CCSD(T)//ωB97X-D3(BJ) run on gaseous Si(OH)3, name: trihydroxosilicon (remark: not checked against measurements) finished: vertical ionization energy = 8.20 eV, adiabatic ionization energy = 6.70 eV, vertical electron affinity = 0.71 eV, adiabatic electron affinity = 1.36 eV, anion vertical detachment energy = 2.22 eV
r²SCAN-D4//ωB97X-D3(BJ) run on gaseous MoBr(CO)2, name: bromodicarbonylmolybdenum (remark: not checked against measurements; a ground state's spin is unsure) finished: vertical ionization energy = 8.41 eV, adiabatic ionization energy = 7.82 eV, vertical electron affinity = 2.18 eV, adiabatic electron affinity = 2.59 eV
CCSD(T)//ωB97X-D3(BJ) run on gaseous SiMe3(iPr), name: isopropyltrimethylsilane (remark: not checked against measurements) finished: vertical ionization energy = 9.67 eV, adiabatic ionization energy = 8.61 eV
CCSD(T)//ωB97X-D3(BJ) run on gaseous SeO(OH)2, name: dihydroxooxoselenium (remark: not checked against measurements) finished: vertical ionization energy = 11.04 eV, adiabatic ionization energy = 10.65 eV, adiabatic electron affinity (the anion is in loosely held pieces) = 1.87 eV, anion vertical detachment energy (the anion is in loosely held pieces) = 2.54 eV
r²SCAN-D4//ωB97X-D3(BJ) run on gaseous CF2I2, name: difluorodiiodomethane (remark: this method's mean absolute error is over its lab check's limit) finished: vertical ionization energy = 9.32 eV
PBE0-D3(BJ)//ωB97X-D3(BJ) run on gaseous Ru(allyl)2(CO)2, name: bis(allyl)dicarbonylruthenium (remark: not checked against measurements) finished: vertical ionization energy = 8.25 eV, adiabatic ionization energy = 7.57 eV, adiabatic electron affinity (the anion is rearranged) = 0.37 eV, anion vertical detachment energy (the anion is rearranged) = 1.72 eV
PBE0-D3(BJ)//ωB97X-D3(BJ) run on gaseous FeCl2(CO)4, name: tetracarbonyldichloroiron (remark: not checked against measurements) finished: vertical ionization energy = 8.97 eV, adiabatic ionization energy = 8.83 eV, vertical electron affinity = 1.55 eV, adiabatic electron affinity = 2.36 eV, anion vertical detachment energy = 3.17 eV
PBE0-D3(BJ)//ωB97X-D3(BJ) run on gaseous H2NCH2CH2NH2, name: ethylenediamine finished: vertical ionization energy = 8.79 eV, adiabatic ionization energy = 7.81 eV
B2GP-PLYP-D3(BJ)//ωB97X-D3(BJ) run on gaseous VO(OH), name: hydroxooxovanadium (remark: not checked against measurements; spin-contaminated; an electronic state is unsure) finished: vertical ionization energy = 9.23 eV
r²SCAN-D4//ωB97X-D3(BJ) run on gaseous GaBr3, name: gallium tribromide (remark: this method's mean absolute error is over its lab check's limit) finished: vertical ionization energy = 10.20 eV
PBE0-D3(BJ)//ωB97X-D3(BJ) run on gaseous IrF2Cl, name: chlorodifluoroiridium (remark: not checked against measurements) finished: vertical ionization energy = 10.42 eV, vertical electron affinity = 2.68 eV
r²SCAN-D4//ωB97X-D3(BJ) run on gaseous ReCl3, name: rhenium trichloride (remark: not checked against measurements) finished: vertical ionization energy = 8.66 eV, adiabatic ionization energy = 8.04 eV, vertical electron affinity = 2.35 eV
CCSD(T)//ωB97X-D3(BJ) run on gaseous InMe(NH2), name: amido(methyl)indium (remark: not checked against measurements) finished: vertical ionization energy = 7.31 eV, adiabatic ionization energy = 6.25 eV, vertical electron affinity = 1.12 eV
PBE0-D3(BJ)//ωB97X-D3(BJ) run on gaseous Mo(PMe3), name: (trimethylphosphine)molybdenum (remark: not checked against measurements; a ground state's spin is unsure) finished: vertical ionization energy = 5.01 eV, adiabatic ionization energy = 4.90 eV, vertical electron affinity = 0.02 eV, adiabatic electron affinity = 0.02 eV
B2GP-PLYP-D3(BJ)//ωB97X-D3(BJ) run on gaseous MoBr3, name: molybdenum tribromide (remark: not checked against measurements) finished: vertical ionization energy = 8.56 eV, adiabatic ionization energy = 8.45 eV, vertical electron affinity = 1.96 eV, adiabatic electron affinity = 2.58 eV, anion vertical detachment energy = 3.12 eV
r²SCAN-D4//ωB97X-D3(BJ) run on gaseous B(O)H, name: hydridooxoboron (remark: not checked against measurements) finished: vertical ionization energy = 13.53 eV, adiabatic ionization energy = 13.12 eV